AgSn3Te4 [I4/mmm]; r²SCAN+rVV10; unscreened plasma energy of free electrons 3.70 eV; least unscreened plasma energy over polarisations 3.61 eV; lowest plasmon 14.89 eV; plasmonic quality −ε1/ε2 at 633 nm 0.08; sunlight absorbed by an opaque piece 38 %; daylight through a 10 nm film 14 %
K$_{3}$Al$_{2}$H$_{9}$ [P6$_{3}$/mmc]; DFT-r2SCAN; formation energy -0.30 eV/atom